Calculated properties

1. bare (110)-oriented RuAl surface, ordered monolayer of the carboxylic acid C5H10O2 (R-COOH → RCOO* + ½ H2, R = butyl), molecular coverage 3.99 nm⁻², 1 per periodic cell: BEEF-vdW on rev-vdW-DF2 geometries (remark: this kind of calculation missed its lab check; r2SCAN+rVV10's magnetism here may be an artefact; such changes were mostly too negative) change in work function on coating -0.96 eV
2. unmodified copper (100), ordered monolayer of the phosphonic acid C11H26NO3P (R-PO(OH)2 → RPO3H* + ½ H2, R = 11-aminoundecyl), molecular coverage 4.51 nm⁻², 2 per periodic cell: BEEF-vdW on rev-vdW-DF2 geometries (remark: this kind of calculation missed its lab check; such changes were mostly too negative) change in work function on coating -0.13 eV
3. bare Rh(111), ordered monolayer of the carboxylic acid C13H23F3O2 (R-COOH → RCOO* + ½ H2, R = 12,12,12-trifluorododecyl), 3.22 molecules per nm², 1 per cell: rev-vdW-DF2 (remark: this kind of calculation missed its lab check; such changes were mostly too negative) change in work function on coating -0.79 eV
4. clean α-Al2O3(1-102) surface, ordered monolayer of the amine C4H11N (R-NH2 → RNH2*, R = butyl), molecular coverage 4.11 nm⁻², 1 per periodic cell: optB88-vdW on rev-vdW-DF2 geometries (remark: this kind of calculation missed its lab check; such changes were mostly too negative) change in work function on coating (the step in the vacuum level, with no band bending) -2.23 eV